First-principles data

Crystal & Theory & Acceptor level E$_{A}$ [eV] & log10 of the solid solubility limit in atoms/cm³ \\
\hline
Cu$_{2}$O:Li ([Li] = 10^19 cm⁻³, growth temperature 1020 °C, anion share 0.1) & VASP (PBEsol) & 0.145 & 21.35 \\